* amorphous In2O3 (a-In2O3), In atom (neighbours O at 2.11, 2.15, 2.16, 2.17, 2.18 and 2.32 Å; nearest metal In at 2.95 Å; 2.38 Å from the defect) at interstitial H (charge +1; as a hydroxyl; nearest metals In at 2.4 Å, In at 2.7 Å, In at 2.7 Å, In at 2.8 Å and In at 2.8 Å): HSE06 on r²SCAN geometries (remark: such values missed their lab check, which had only other elements; a learned potential made the glass) quadrupole coupling C_Q of ¹¹⁵In -195 MHz, field-gradient asymmetry η 0.81
* post-reaction adduct of the vapor-phase protonolysis Ti(CH3CH(CH3)O)4 + CH3OH → Ti(CH3CH(CH3)O)3(CH3O) + CH3CH(CH3)OH, singlet spin state: r²SCAN-D4//ωB97X-D3(BJ) (remark: not checked against measurements) enthalpy at 298 K relative to the separated reactants -41.8 kJ/mol
* gaseous Sc(allyl)3⁻, doublet, anion of: tris(allyl)scandium: ωB97X-D3(BJ) shortest Sc-C distance (center to ligand) 2.346 Å, longest Sc-C distance (center to ligand) 2.492 Å, smallest allyl-Sc-allyl angle 108 degrees, largest allyl-Sc-allyl angle 126 degrees
* 4H-SiC(0001), with one OH on each top Si atom, recoil ejection of Si(OH) from the surface, T = 0 K, supercell area 0.98 nm², outward normal recoil of the whole Si(OH) species, with its Si atom 2.06 Å deeper than the topmost atom and 3 Si–C bonds to the surface: r²SCAN molecular dynamics (remark: not checked against measurements) outward kinetic energy left to the Si(OH) once it has escaped (estimated after a recoil of 13.73 eV) 0.49 eV, outward kinetic energy left to the Si(OH) once it has escaped (estimated after a recoil of 14.49 eV) 1.46 eV